| compound | symmetry | functional | C<sub>11</sub> [GPa] | C<sub>12</sub> [GPa] | C<sub>13</sub> [GPa] | C<sub>33</sub> [GPa] | C<sub>44</sub> [GPa] |
|---|---|---|---|---|---|---|---|
| Na<sub>2</sub>MgSi | P6<sub>3</sub>/mmc | r2SCAN | 83.9 | 20.0 | 9.3 | 47.5 | 20.1 |